Ca2RuCu3Ga4 in P-4m2 by DFT (r2SCAN) -> Cu–Ga nearest-neighbor distance 2.46 Å, Ru–Ga nearest-neighbor distance 2.46 Å, Ca–Cu nearest-neighbor distance 3.10 Å
ScPdZn in I4mm by DFT (r2SCAN) -> Pd–Zn nearest-neighbor distance 2.75 Å, Sc–Pd nearest-neighbor distance 2.80 Å
YPd4Sn3 in Pm by DFT (r2SCAN) -> Pd–Sn nearest-neighbor distance 2.72 Å, Y–Pd nearest-neighbor distance 2.84 Å
Gd2In in P63/mmc by DFT (r2SCAN) -> Gd–In nearest-neighbor distance 3.14 Å, closest Gd–Gd contact distance 3.38 Å
La3Au2Sn4 in C2/m by DFT (r2SCAN) -> Au–Sn nearest-neighbor distance 2.70 Å, La–Au nearest-neighbor distance 3.21 Å, La–Sn nearest-neighbor distance 3.29 Å
KCmO2 in R-3m by DFT (r2SCAN) -> Cm–O nearest-neighbor distance 2.39 Å, K–O nearest-neighbor distance 2.82 Å
Na2CrSe3 in C2/m by DFT (r2SCAN) -> Cr–Se nearest-neighbor distance 2.53 Å, Na–Se nearest-neighbor distance 2.81 Å
Ni5Cu6Zn in Cmmm by DFT (r2SCAN) -> Ni–Cu nearest-neighbor distance 2.41 Å, Cu–Zn nearest-neighbor distance 2.45 Å
InTaOI4 in C2 by r2SCAN+rVV10 -> Ta–O nearest-neighbor distance 1.88 Å, Ta–I nearest-neighbor distance 2.77 Å, In–I nearest-neighbor distance 3.45 Å
ordered RbBa0.5Sr0.5Br3 in P21/c by r2SCAN+rVV10 -> Sr–Br nearest-neighbor distance 3.02 Å, Ba–Br nearest-neighbor distance 3.17 Å, Rb–Br nearest-neighbor distance 3.39 Å
Sr10Co2Fe3Mo5O30 in P-1 by r2SCAN+U -> Mo–O nearest-neighbor distance 1.89 Å, Fe–O nearest-neighbor distance 2.04 Å, Co–O nearest-neighbor distance 2.07 Å, Sr–O nearest-neighbor distance 2.55 Å
Mg3Pd3Ga8 in Immm by DFT (r2SCAN) -> closest Ga–Ga contact distance 2.49 Å, Pd–Ga nearest-neighbor distance 2.56 Å, Mg–Pd nearest-neighbor distance 2.76 Å, Mg–Ga nearest-neighbor distance 2.93 Å
Nd2Al3Ge4 in Cmce by DFT (r2SCAN) -> Al–Ge nearest-neighbor distance 2.52 Å, Nd–Ge nearest-neighbor distance 3.10 Å
Cu2ZrSi in Cmcm by DFT (r2SCAN) -> Cu–Si nearest-neighbor distance 2.42 Å, Zr–Si nearest-neighbor distance 2.72 Å
NiInHfS3 in P-1 by DFT (r2SCAN) -> Ni–S nearest-neighbor distance 2.26 Å, Hf–S nearest-neighbor distance 2.53 Å, In–S nearest-neighbor distance 3.03 Å
Rb3TlTe2O8 in P-3m1 by DFT (r2SCAN) -> Te–O nearest-neighbor distance 1.81 Å, Rb–O nearest-neighbor distance 2.65 Å, Tl–O nearest-neighbor distance 2.69 Å
Ba5P in C2/m by DFT (r2SCAN) -> Ba–P nearest-neighbor distance 3.26 Å, closest Ba–Ba contact distance 3.63 Å
Sr2Pd5Cu2Bi in P4/mbm by DFT (r2SCAN) -> Pd–Cu nearest-neighbor distance 2.56 Å, Sr–Cu nearest-neighbor distance 2.84 Å, Pd–Bi nearest-neighbor distance 2.96 Å
Sr7Pd2Ag2 in Imm2 by DFT (r2SCAN) -> Sr–Pd nearest-neighbor distance 3.15 Å, Sr–Ag nearest-neighbor distance 3.28 Å
Ba2Ga5Ge in Cmcm by DFT (r2SCAN) -> closest Ga–Ga contact distance 2.46 Å, Ga–Ge nearest-neighbor distance 2.58 Å, Ba–Ga nearest-neighbor distance 3.37 Å
AuGeP in R3m by DFT (r2SCAN) -> Au–P nearest-neighbor distance 2.33 Å, Ge–P nearest-neighbor distance 2.34 Å
Tl2AgYBr6 in P21/c by r2SCAN+rVV10 -> Y–Br nearest-neighbor distance 2.78 Å, Ag–Br nearest-neighbor distance 2.82 Å, Tl–Br nearest-neighbor distance 3.28 Å
V4CrSi3 in I4/mcm by DFT (r2SCAN) -> closest Cr–Cr contact distance 2.34 Å, closest Si–Si contact distance 2.34 Å, Cr–Si nearest-neighbor distance 2.46 Å, V–Si nearest-neighbor distance 2.47 Å
Ba6Rh2Te in P-31m by DFT (r2SCAN) -> Ba–Rh nearest-neighbor distance 3.08 Å, Ba–Te nearest-neighbor distance 3.54 Å